{"compound": "monoclinic HfO2", "space_group": "P21/c", "system": "Ca on Hf's site next to N on O's site, charge +1, spin 1, on the O site with 3 Hf at a mean 2.08 Å, about C1 symmetry", "method": "HSE06", "spin population summed over all Ca atoms [electrons]": 0.02, "spin population summed over all Hf atoms [electrons]": 0.04, "spin population summed over all N atoms [electrons]": 1.33, "spin population summed over all O atoms [electrons]": 0.61}